DFT results

Q: What does r2SCAN+D3(BJ) give for CuAs2O6 [P-1] (-0.8% uniaxial strain along [010])?
A: The volume is 13.4 Å3/atom.

Q: What does rev-vdW-DF2 give for S [C2221]?
A: The K_0 is 13 GPa.
When S (orthorhombic, Fddd) is measured, the bulk modulus is 7.7 GPa.

Q: What does GAM give for Sr2IrCd2 intermetallic [C2/m]?
A: The volume is 30.6 Å3/atom.

Task: estimate the DFT-HSE06 result for magnesium scandium oxide (Mg2Sc2O5) [P63/mmc] (-3% [1-100] uniaxial strain).
Answer: ⟨ε_⊥⟩ 1.079 %